Computed values

crystal	symmetry	method	B0 [GPa]
Mg2ZnSeS2	#36	r²SCAN	61
Tm2S3	C2/m	r²SCAN	68